Computed values

Calculations on Ni3C (P6322, no. 182) with RPA@r²SCAN yield a relative energy E_rel (reference: R-3c structure) of -2.24 meV atom⁻¹.
Calculations on CSe2 (Pa-3) with MACE-MPA-0 (machine-learned potential) (remark: doubtful: it includes the strain energy of another functional's geometry) yield a relative energy E_rel (reference: R-3c structure) of 880.3 meV atom⁻¹.
Calculations on alpha-N (Pa-3, no. 205) (started as P213) with LAK (remark: doubtful: it includes the strain energy of another functional's geometry) yield a relative energy E_rel (reference: R-3c structure) of -0.45 meV atom⁻¹.
With MACE-MPA-0 (machine-learned potential), we obtain for cubic perovskite RbPbCl3 (Pm-3m) a relative energy E_rel (reference: R-3c structure) of 34.26 meV atom⁻¹.
With BEEF-vdW, we obtain for YFeO3 (Imma, no. 74) (remark: doubtful: it includes the strain energy of another functional's geometry) a relative energy E_rel (reference: R-3c structure) of -8.66 meV atom⁻¹.
With rVV10, we obtain for CO2 (Cmce) a relative energy E_rel (reference: R-3c structure) of -1.15 meV atom⁻¹.
With SCAN, we obtain for Ag2F3 (P4/mmm, no. 123) (remark: doubtful: it includes the strain energy of another functional's geometry) a relative energy E_rel (reference: R-3c structure) of 74.12 meV atom⁻¹.
Calculations on Sc2O3 (P-3m1, no. 164) with r2SCAN yield a relative energy E_rel (reference: R-3c structure) of 91.02 meV atom⁻¹.